At the r2SCAN+rVV10 level, NMe3 adsorbed on amorphous SiO2 with 4.1 Si-CH3 per nm² (0.69 intact molecules per nm²) (remark: one small patch, and a learned potential made the glass) shows a closest-contact distance between adsorbate N and surface H atoms not bonded to each other of 2.32 angstrom.